Simulation summary

Calculations on gaseous Si(N(CH3)2)3 with ωB97M-V//ωB97X-D3(BJ) yield a lowest-energy spin multiplicity of 2.
Calculations on gaseous WO(NMe2) (name: (dimethylamido)oxotungsten) with ωB97M-V//ωB97X-D3(BJ) yield a multiplicity of the most stable spin state of 4.